Computed values

Compound & Symmetry & Method & ΔH$_f$ [eV per atom] \\
\hline
HfZr$_2$CN$_2$ & Cmcm & PET-MAD-S 1.6 (machine-learned potential) & -1.71 \\